DFT results

According to r2SCAN meta-GGA, Ca2IrPtZn (Imm2) has a Fermi-level DOS projected onto Ca 3d orbitals (per eV per Ca atom) of 0.16, a Fermi-level DOS projected onto Ir 5d orbitals (per eV per Ir atom) of 0.35, a Fermi-level DOS projected onto Pt 5d orbitals (per eV per Pt atom) of 0.14 and a Fermi-level DOS projected onto Zn 3d orbitals (per eV per Zn atom) of 0.011.
At the r2SCAN meta-GGA level, MgZr (Pmmn) shows a Fermi-level DOS projected onto Zr 4d orbitals (per eV per Zr atom) of 0.99.